DFT results

tungstic oxide (I-42d); r2SCAN; stabilization energy due to electron self-trapping: 0.18 eV; self-trapped electron level depth: 0.76 eV
LiCu3Zr2O6 (11-20) (P6_3/mcm); r2SCAN; surface energy: 0.84 J m-2
hydronium nitrate (R3); r2SCAN+rVV10; formation energy: -0.73 eV/atom
Ba3Cu2Se2F4 (I4/mmm); HSE06; net spin moment: 0.00 μB/atom
Mg2HfO4 (P4_122); r2SCAN+rVV10; compression modulus: 150 GPa
Ca2CuGa3P4 (R3m); r2SCAN; ρ_calc: 3.93 g cm⁻³; signed distance to the hull of all other phases (positive above): 20 meV per atom; crystal binding energy relative to isolated atoms: 3.80 eV/atom
Ca2HfO4 (001) (P4_122); r2SCAN; surface energy: 1.11 J m-2
Pb5HfSi4O15 (P1); r2SCAN; elastic shear modulus: 22 GPa; modulus of elasticity: 56 GPa
GaAl3Te6 (P1); r2SCAN; compression modulus: 26 GPa
Ca5Ge2Po2 (Cmce); HSE06; calculated E_g (direct): 1.55 eV; calculated energy gap including spin-orbit interaction: 1.39 eV
MgIn2SnN4 (110) (Pmn2_1); r2SCAN+rVV10; ionisation energy: 5.23 eV
LaTi3Bi4 (Fmmm); r2SCAN+rVV10; net spin moment: 0.00 μB/atom